Calculated properties

According to ωB97M-V/SMD//B3LYP-D4 with no outer waters, aqueous [Au(C3H4N2)(H2O)3]³⁺ (square planar, singlet, ligand bound by 1 ring N, protonated at ring N; ligand, in any protonation state: imidazole) has a net atomic charge of gold from intrinsic atomic orbitals of 1.56 e, an intrinsic atomic orbital charge on the imidazole ligand of 0.51 e, an average IAO charge per water ligand of 0.31 e and an IAO charge on the most positive H of 0.482 e.